Computed values

Q: What does r2SCAN meta-GGA give for an H atom (neighbours Zn at 1.82 Å (which has 3 O), In at 1.88 Å (3 O); nearest O at 2.48 and 2.75 Å) at an O vacancy with one H 2.7 Å away (charge 0; as H on metal; the missing O was bonded to 1 In, 1 Ga and 1 Zn; the metals nearest to the vacant site are In at 2.0 Å, Zn at 2.1 Å, Zn at 2.3 Å, Zn at 3.1 Å and In at 3.2 Å) in amorphous InGaZnO4 (remark: a learned potential made the glass; the structure isn't a minimum in HSE06; it may ionize in a larger cell; this form is never the stable one in HSE06)?
A: The s-projected atomic spin population (PAW sphere) is 0.041 electrons.

Task: estimate the HSE06 on r2SCAN geometries result for an O atom (neighbours Ga at 1.87 Å (which has 4 O), Ga at 1.89 Å (3 O), Ga at 1.92 Å (5 O); 3.05 Å from the defect) at an O vacancy with one H 2.5 Å away (charge 0; as H on metal; the missing O was bonded to 1 In and 3 Ga; the metals nearest to the vacant site are Ga at 1.8 Å, Ga at 2.0 Å, Ga at 2.3 Å, In at 2.6 Å and Ga at 3.2 Å) in amorphous InGaO_x (In/Ga = 1/2) (remark: a learned potential made the glass; this form is never the stable one in HSE06).
Answer: s-projected atomic spin population (PAW sphere) 0.005 electrons and atomic p spin population (PAW sphere) 0.039 electrons

Task: estimate the LAK on r2SCAN geometries result for an In atom (neighbours O at 2.10, 2.11, 2.21, 2.25 and 2.35 Å; nearest metal Zn at 3.09 Å; 2.03 Å from the defect) at an O vacancy with one H 3.6 Å away (charge 0; as H on metal; the missing O was bonded to 3 In; the metals nearest to the vacant site are In at 2.0 Å, In at 2.0 Å, In at 2.7 Å, In at 3.4 Å and In at 3.5 Å) in amorphous In-Zn oxide (In:Zn = 2:1) (remark: a learned potential made the glass; it may ionize in a larger cell; this form is never the stable one in HSE06).
Answer: s-projected atomic spin population (PAW sphere) 0.023 electrons, atomic p spin population (PAW sphere) 0.021 electrons and local d spin magnetization in the PAW sphere 0.007 electrons

Task: estimate the HSE06 on r2SCAN geometries result for a Zn atom (neighbours O at 1.96, 2.01, 2.11, 2.15 and 2.30 Å; nearest metal Ga at 2.86 Å; 4.2 Å from the defect) at an O vacancy holding one H (charge 0; as H on metal; the missing O was bonded to 2 Ga and 1 Zn; nearest metals Ga at 1.8 Å, Ga at 1.9 Å, Zn at 3.3 Å, Ga at 3.3 Å and Ga at 3.3 Å) in amorphous GaZnO_x (Ga/Zn = 2/1) (remark: a learned potential made the glass; the structure isn't a minimum in HSE06; it may ionize in a larger cell; this form is never the stable one in HSE06).
Answer: s-projected atomic spin population (PAW sphere) 0.003 electrons, atomic p spin population (PAW sphere) 0.001 electrons and local d spin magnetization in the PAW sphere 0.000 electrons

Task: estimate the LAK on r2SCAN geometries result for an In atom (neighbours O at 2.08, 2.12, 2.13, 2.16 and 2.19 Å; nearest metal In at 3.07 Å; 2.2 Å from the defect) at an O vacancy (charge +1; the missing O was bonded to 2 In and 1 Ga; nearest metals In at 1.8 Å, In at 2.2 Å, Ga at 2.8 Å, In at 3.2 Å and In at 3.5 Å) in amorphous oxide with a metal composition of In:Ga:Zn = 10:1:1 (remark: a learned potential made the glass; it may ionize in a larger cell; this form is never the stable one in HSE06).
Answer: s-projected atomic spin population (PAW sphere) 0.003 electrons, atomic p spin population (PAW sphere) 0.005 electrons and local d spin magnetization in the PAW sphere 0.006 electrons

Task: estimate the LAK on r2SCAN geometries result for an In atom (neighbours O at 2.09, 2.14, 2.14, 2.18, 2.19 and 2.47 Å; nearest metal In at 3.24 Å; 4.74 Å from the defect) at an O vacancy with one H 3.4 Å away (charge 0; as H on metal; the missing O was bonded to 2 In and 1 Ga; the metals nearest to the vacant site are In at 2.0 Å, In at 2.1 Å, In at 3.4 Å, In at 3.5 Å and In at 3.7 Å) in amorphous InGaO_x (In/Ga = 3/1) (remark: a learned potential made the glass; this form is never the stable one in HSE06).
Answer: s-projected atomic spin population (PAW sphere) 0.002 electrons, atomic p spin population (PAW sphere) 0.001 electrons and local d spin magnetization in the PAW sphere 0.001 electrons

Q: What does HSE06 on r2SCAN geometries give for an In atom (neighbours O at 2.09, 2.19, 2.26 and 2.30 Å; nearest metal Zn at 2.90 Å; 1.79 Å from the defect) with the most spin in its sphere at an O vacancy with one H 2.4 Å away (charge 0; as H on metal; the missing O was bonded to 2 In and 2 Zn; the metals nearest to the vacant site are In at 1.8 Å, In at 2.0 Å, In at 2.5 Å, Zn at 2.5 Å and Zn at 2.8 Å) in amorphous In-Ga-Zn oxide (In:Ga:Zn = 5:1:6) (remark: a learned potential made the glass; it may ionize in a larger cell; this form is never the stable one in HSE06)?
A: The s-projected atomic spin population (PAW sphere) is 0.101 electrons, the atomic p spin population (PAW sphere) is 0.056 electrons and the local d spin magnetization in the PAW sphere is 0.011 electrons.

Q: What does HSE06 on r2SCAN geometries give for an In atom (neighbours O at 2.10, 2.12, 2.14, 2.15 and 2.18 Å; nearest metal Zn at 3.10 Å; 4.58 Å from the defect) at an O vacancy with one H 3.3 Å away (charge 0; as H on metal; the missing O was bonded to 1 Ga and 3 Zn; the metals nearest to the vacant site are Ga at 1.7 Å, In at 1.9 Å, Zn at 2.2 Å, Ga at 3.3 Å and In at 3.8 Å) in amorphous oxide with a metal composition of In:Ga:Zn = 3:2:1 (remark: a learned potential made the glass; this form is never the stable one in HSE06)?
A: The s-projected atomic spin population (PAW sphere) is 0.003 electrons, the atomic p spin population (PAW sphere) is 0.002 electrons and the local d spin magnetization in the PAW sphere is 0.001 electrons.

Q: What does HSE06 on r2SCAN geometries give for an In atom (neighbours O at 2.08, 2.15, 2.18, 2.18, 2.22 and 2.30 Å; nearest metal Zn at 2.93 Å; 4.99 Å from the defect) at an O vacancy holding one H (charge 0; as H on metal; the missing O was bonded to 2 In and 1 Ga; nearest metals In at 1.7 Å, Ga at 2.0 Å, In at 2.2 Å, Zn at 3.8 Å and In at 3.9 Å) in amorphous oxide with a metal composition of In:Ga:Zn = 2:1:1 (remark: a learned potential made the glass; it may ionize in a larger cell; this form is never the stable one in HSE06)?
A: The s-projected atomic spin population (PAW sphere) is 0.001 electrons, the atomic p spin population (PAW sphere) is 0.000 electrons and the local d spin magnetization in the PAW sphere is 0.000 electrons.